r²SCAN predicts that a (101)-oriented Au4Cd2Sr surface (space group No. 139) (terminated by a half layer of Sr over Cd) has a direction-averaged surface stress (tensile positive) of 0.9 N/m. r2SCAN+rVV10 predicts that a (100)-oriented rock-salt BrNa surface (space group No. 225) (terminated by BrNa over BrNa) has a direction-averaged surface stress (tensile positive) of 0.4 N/m. r²SCAN gives a (110)-oriented B2Mg2NiRh5 surface (space group No. 127) (terminated by a half layer of Ni over MgRh2) a direction-averaged surface stress (tensile positive) of 1.8 N/m. r²SCAN gives a (010)-oriented O8TiV3 surface (space group No. 8) (terminated by O8TiV3 over O8TiV3) a direction-averaged surface stress (tensile positive) of 2.0 N/m. r2SCAN+rVV10 gives the (010) surface of Ba2ZnBi2 (space group Ibam) (ending in Ba over Bi) a direction-averaged surface stress (tensile positive) of 0.4 N/m. r2SCAN+rVV10 predicts that the (110) surface of Ba8AgN2 (space group C2/m) (ending in Ba over Ba and N) has a direction-averaged surface stress (tensile positive) of 0.0 N/m. r²SCAN predicts that a (001)-oriented Ni3P surface (space group No. 63) (terminated by a half layer of NiP over Ni) has a direction-averaged surface stress (tensile positive) of 1.9 N/m. r²SCAN predicts that a (010)-oriented brownmillerite-type In2O5Sr2 surface (terminated by a half layer of O over O) has a direction-averaged surface stress (tensile positive) of 0.1 N/m. r²SCAN predicts that a (101)-oriented As2Co2Eu surface (space group No. 139) (terminated by As over Co) has a direction-averaged surface stress (tensile positive) of 0.7 N/m. r²SCAN predicts that a (211)-oriented SnZnZr6 surface (space group No. 200) (terminated by 2 Zr over Zr2ZnSn) has a direction-averaged surface stress (tensile positive) of 1.9 N/m. r2SCAN+rVV10 predicts that a (010)-oriented Ge4STe3 surface (space group No. 13) (terminated by Te over Ge2S) has a direction-averaged surface stress (tensile positive) of 0.4 N/m. r²SCAN gives the (001) surface plane of brookite (O2Ti) (terminated by O over O and Ti) a direction-averaged surface stress (tensile positive) of -0.8 N/m. r2SCAN+U gives a (10-10)-oriented F6MnSnZn surface (space group No. 163) (terminated by Zn (out of ZnMn) over a half layer of F, a half layer of F, Mn (out of ZnMn) and Sn2F4) a direction-averaged surface stress (tensile positive) of -0.1 N/m. r²SCAN predicts that a (10-10)-oriented AsMnRh surface (space group No. 189) (terminated by Mn over As) has a direction-averaged surface stress (tensile positive) of 2.3 N/m. r²SCAN predicts that a (001)-oriented Ga3Mn surface (space group No. 136) (terminated by a half layer of Ga over a half layer of Ga and MnGa) has a direction-averaged surface stress (tensile positive) of 0.5 N/m. r²SCAN predicts that a (001)-oriented AsTeTi surface (space group No. 71) (terminated by Te over Ti) has a direction-averaged surface stress (tensile positive) of 0.5 N/m. r²SCAN predicts that a (10-10)-oriented Ga5IrSc3 surface (space group No. 189) (terminated by Sc over Ga) has a direction-averaged surface stress (tensile positive) of 1.3 N/m. r²SCAN gives a (100)-oriented GePtSr surface (space group No. 198) (terminated by Pt over Sr) a direction-averaged surface stress (tensile positive) of -0.1 N/m. r²SCAN gives a (110)-oriented Ca3IrLa surface (space group No. 12) (terminated by 2 Ca over Ir) a direction-averaged surface stress (tensile positive) of 0.7 N/m. r²SCAN predicts that a (110)-oriented InNi2Sc surface (space group No. 225) (terminated by InNi2Sc over InNi2Sc) has a direction-averaged surface stress (tensile positive) of 2.0 N/m. r²SCAN predicts that the (110) surface of TaRhSn (space group F-43m) (ending in TaRhSn over TaRhSn) has a direction-averaged surface stress (tensile positive) of 2.4 N/m. r2SCAN+rVV10 predicts that a (0001)-oriented HoNaSe2 surface (space group No. 166) (terminated by a half layer of Na over Se) (remark: 4f levels left out) has a direction-averaged surface stress (tensile positive) of -0.4 N/m. r²SCAN predicts that a (102)-oriented CaMg4Si3 surface (space group No. 123) (terminated by Mg over Si) has a direction-averaged surface stress (tensile positive) of 1.2 N/m. r²SCAN predicts that a (110)-oriented Bi2NiO6 surface (space group No. 136) (terminated by O over 2 O) has a direction-averaged surface stress (tensile positive) of 1.3 N/m. r²SCAN predicts that the (110) surface of BaPb (space group Cmcm) (ending in Ba over Pb) has a direction-averaged surface stress (tensile positive) of 0.4 N/m. r²SCAN predicts that a (100)-oriented FeMnSi2 surface (space group No. 4) (terminated by Mn over Si) has a direction-averaged surface stress (tensile positive) of 1.2 N/m. r2SCAN+U gives a (010)-oriented FeMoO4 surface (space group No. 13) (terminated by 2 O over Mo) a direction-averaged surface stress (tensile positive) of -0.1 N/m. r²SCAN gives a (130)-oriented Pd3Te2 surface (space group No. 63) (terminated by Pd over Te) a direction-averaged surface stress (tensile positive) of 0.9 N/m. r²SCAN gives a (01-12)-oriented CoIrO6Sr3 surface (space group No. 167) (terminated by a half layer of SrCo over O) a direction-averaged surface stress (tensile positive) of 0.2 N/m. r²SCAN predicts that a (104)-oriented Al5Zn3 surface (space group No. 123) (terminated by Al5Zn3 over Al5Zn3) has a direction-averaged surface stress (tensile positive) of 2.4 N/m. r2SCAN+rVV10 gives the (010) surface of Ag2TeS3 (space group Cmc21) (ending in S over Te and Ag2S2) a direction-averaged surface stress (tensile positive) of 0.1 N/m. r²SCAN predicts that a (01-12)-oriented Fe3VZr2 surface (space group No. 166) (terminated by a half layer of VFe over Zr) has a direction-averaged surface stress (tensile positive) of 1.9 N/m.